Calculated properties

- [Sc(C3H2O4)(H2O)4]+ (solvent: water), octahedral, singlet, ligand bound by 2 carboxyl O; ligand, in any protonation state: malonate: B3LYP-D4/C-PCM with 12 explicit outer waters average Sc–O(carboxyl) bond length 2.078 angstrom, average Sc–OH₂ bond length 2.135 angstrom, number of H-bonds donated by the solute to the outer waters 8, number of HOH···solute hydrogen bonds from the outer waters 3